Computed values

* amorphous indium-gallium oxide (2:1 In:Ga), O atom (bonded to 3 In at 2.06 to 2.08 Å), no defects, quench #7: HSE06 on r2SCAN geometries (remark: such values missed their lab check; a learned potential made the glass) quadrupole coupling C_Q of ¹⁷O 6.01 MHz
* amorphous gallium-zinc oxide (5:1 Ga:Zn), O atom (bonded to 3 Ga; 2.68 Å from the defect) at an O vacancy holding one H (charge -1; as H on metal; the missing O was bonded to 3 Ga; nearest metals Ga at 1.6 Å, Ga at 1.7 Å, Ga at 2.2 Å, Ga at 3.2 Å and Ga at 3.3 Å): HSE06 on r2SCAN geometries (remark: such values missed their lab check; a learned potential made the glass; metals trap two of the electrons) quadrupole coupling C_Q of ¹⁷O 6.25 MHz
* low-density a-InGaZnO4 model with ρ = 5.24 g·cm⁻³, O atom (bonded to 1 In, 1 Ga and 1 Zn; 3.82 Å from the defect) at an O vacancy (charge +2; the missing O was bonded to 1 In and 2 Ga; nearest metals Ga at 2.0 Å, In at 2.6 Å, Zn at 2.8 Å, Ga at 2.8 Å and Ga at 3.2 Å): r2SCAN (remark: such values missed their lab check; a learned potential made the glass; includes a lasting rearrangement of the glass) quadrupole coupling C_Q of ¹⁷O 5.16 MHz, field-gradient asymmetry η 0.28
* amorphous indium-zinc oxide (5:1 In:Zn), O atom (bonded to 4 In at 2.18 to 2.38 Å), no defects, quench #6: r2SCAN (remark: such values missed their lab check; a learned potential made the glass) quadrupole coupling C_Q of ¹⁷O -1.94 MHz, field-gradient asymmetry η 0.79
* a-In–Ga–Zn–O with cation ratio In:Ga:Zn = 3:2:1, O atom (bonded to 3 In at 2.11 to 2.15 Å), no defects, quench #3: r2SCAN (remark: such values missed their lab check; a learned potential made the glass) quadrupole coupling C_Q of ¹⁷O 5.08 MHz, field-gradient asymmetry η 0.09
* amorphous In-Ga oxide (In:Ga = 1:5), O atom (bonded to 3 Ga at 1.83 to 2.30 Å), defect-free, quenched sample 6: HSE06 on r2SCAN geometries (remark: such values missed their lab check; a learned potential made the glass) quadrupole coupling C_Q of ¹⁷O 5.73 MHz
* a-In–Ga–Zn–O with cation ratio In:Ga:Zn = 1:4:1, O atom (bonded to 1 In and 2 Ga; 3.22 Å from the defect) at interstitial H (charge +1; as a hydroxyl; nearest metals Ga at 2.4 Å, Zn at 2.5 Å, In at 2.6 Å, In at 2.8 Å and Zn at 3.4 Å): LAK on r2SCAN geometries (remark: such values missed their lab check; a learned potential made the glass) quadrupole coupling C_Q of ¹⁷O 6.10 MHz
* amorphous Ga-Zn oxide (Ga:Zn = 2:1), O atom (bonded to 3 Ga; 2.70 Å from the defect) at an O vacancy holding one H (charge +1; as H on metal; the missing O was bonded to 2 Ga and 1 Zn; nearest metals Ga at 1.8 Å, Zn at 2.1 Å, Ga at 2.7 Å, Ga at 3.6 Å and Ga at 3.6 Å): LAK on r2SCAN geometries (remark: such values missed their lab check; a learned potential made the glass) quadrupole coupling C_Q of ¹⁷O 6.00 MHz
* amorphous indium-gallium oxide (3:1 In:Ga), O atom (bonded to 2 In and 1 Ga; 3.36 Å from the defect) at interstitial H (charge -1; as a hydroxyl; nearest metals Ga at 2.3 Å, In at 2.6 Å, In at 2.8 Å, Ga at 3.0 Å and In at 3.3 Å): LAK on r2SCAN geometries (remark: such values missed their lab check; a learned potential made the glass; the structure isn't a minimum in HSE06; it may ionize in a larger cell; metals trap two of the electrons, and in HSE06 such forms are almost never as stable as charge +1; includes a lasting rearrangement of the glass) quadrupole coupling C_Q of ¹⁷O 5.91 MHz
* amorphous indium-gallium oxide (1:2 In:Ga), O atom (bonded to 3 Ga; 3.67 Å from the defect) at an O vacancy holding one H (charge -1; as H on metal; the missing O was bonded to 1 In and 3 Ga; nearest metals Ga at 1.7 Å, Ga at 1.9 Å, Ga at 2.2 Å, In at 2.5 Å and Ga at 3.4 Å): LAK on r2SCAN geometries (remark: such values missed their lab check; a learned potential made the glass; it may ionize in a larger cell; metals trap two of the electrons, and in HSE06 such forms are almost never as stable as charge +1; the sign means little, as η is near 1) quadrupole coupling C_Q of ¹⁷O -2.58 MHz
* amorphous indium-zinc oxide (2:1 In:Zn), O atom (bonded to 4 In; 2.64 Å from the defect) at an O vacancy with one H 3.3 Å away (charge -1; as H on metal; the missing O was bonded to 3 In and 1 Zn; the metals nearest to the vacant site are In at 1.8 Å, In at 1.9 Å, In at 2.0 Å, In at 3.4 Å and In at 3.5 Å): HSE06 on r2SCAN geometries (remark: such values missed their lab check; a learned potential made the glass; metals trap two of the electrons, and in HSE06 such forms are almost never as stable as charge +1) quadrupole coupling C_Q of ¹⁷O -1.11 MHz
* a-In–Ga–Zn–O with cation ratio In:Ga:Zn = 2:3:1, O atom (bonded to 1 In and 2 Ga; to 3 Ga without the defect; 3.76 Å from the defect) at interstitial H (charge -1; as a hydroxyl; nearest metals Ga at 2.1 Å, Ga at 2.3 Å, In at 2.4 Å, Zn at 2.7 Å and Zn at 3.2 Å): r2SCAN (remark: such values missed their lab check; a learned potential made the glass; the structure isn't a minimum in HSE06; metals trap two of the electrons, and in HSE06 such forms are almost never as stable as charge +1) quadrupole coupling C_Q of ¹⁷O 4.69 MHz, field-gradient asymmetry η 0.63
* amorphous indium-zinc oxide (1:5 In:Zn), O atom (bonded to 4 Zn; 2.07 Å from the defect) at interstitial H (charge +1; as a hydroxyl; nearest metals Zn at 2.4 Å, Zn at 2.5 Å, Zn at 2.5 Å, Zn at 2.6 Å and Zn at 2.6 Å): HSE06 on r2SCAN geometries (remark: such values missed their lab check; a learned potential made the glass; includes a lasting rearrangement of the glass) quadrupole coupling C_Q of ¹⁷O 2.81 MHz
* a-In–Ga–Zn–O with cation ratio In:Ga:Zn = 1:2:1, O atom (bonded to 2 Ga and 1 Zn at 1.84 to 1.88 Å), no defects, quench #8: HSE06 on r2SCAN geometries (remark: such values missed their lab check; a learned potential made the glass) quadrupole coupling C_Q of ¹⁷O 6.13 MHz